Computed values

Calculations on monoclinic Cu2GeS3 [Cc] with HSEsol yield a net magnetization of 0.0 μB per atom.
Calculations on tetragonal SiZr3 [P42/n, tetragonal] with DFT (r2SCAN) yield a net magnetization of 0.0 μB per atom.
Calculations on cubic Nb3Pd [Pm-3n, cubic] with DFT (r2SCAN) yield a net magnetization of 0.0 μB per atom.
With HSE06+D3, we obtain for monoclinic Li3(CO3)(OH) [P21/c, monoclinic] a net magnetization of 0.0 μB per atom.
Calculations on monoclinic C10Hf15Pb6 [C2/m, monoclinic] with DFT (r2SCAN) yield a net magnetization of 0.0 μB per atom.
Calculations on triclinic Al2MgOs2Ru4Si7 [P-1, triclinic] with DFT (r2SCAN) yield a net magnetization of 0.0 μB per atom.
With r2SCAN+rVV10, we obtain for rhombohedral I2Sn2Te [R-3m, rhombohedral] a net magnetization of 0.0 μB per atom.
Calculations on monoclinic Al24Ge4O48SnTc [C2, monoclinic] with DFT (r2SCAN) (remark: the magnetic order is undecided) yield a net magnetization of 0.0 μB per atom.
Calculations on TaSeBr [R3m] with vdW-DF-cx yield a net magnetization of 0.0 μB per atom.
With DFT (r2SCAN), we obtain for N-phase NaNbO3 a net magnetization of 0.0 μB per atom.
With DFT (r2SCAN), we obtain for cubic CaPd2Sn [Fm-3m, cubic] a net magnetization of 0.0 μB per atom.
Calculations on triclinic Cs7InSe16Zn12 [P1, triclinic] with r2SCAN+rVV10 yield a net magnetization of 0.0 μB per atom.